Computed values

crystal & symmetry & system & method & remark & result \\
\hline
trigonal Sr$_{5}$Nb$_{2}$V$_{2}$O$_{15}$ & P3m1, No. 156 & - & r²SCAN & - & mean electron mass 1.47 electron masses \\
tetragonal CaRuCoSi$_{2}$(100) surface & I$\bar{4}$m2, No. 119 & film thickness 6.0 Å & HSE & doubtful: it includes the strain energy of another functional's geometry & surface energy 2.0 J/m² \\
orthorhombic MoReS$_{2}$Te$_{2}$(110) surface & Imm2, No. 44 & film thickness 10.0 Å & r²SCAN & - & mean distance to the nearest neighbour 2.465 Å; distance between the film's outermost nuclei 9.315 Å; shortest distance between two atoms 2.278 Å \\
TbCuSb2 & P4/nmm & (100) surface, 4.3 Å film & GGA-PBEsol & - & density of states within about 0.2 eV of the Fermi level 2.066 states/eV per atom; spin polarisation near the Fermi level -80.86 %; largest spin moment on one atom 5.696 μB \\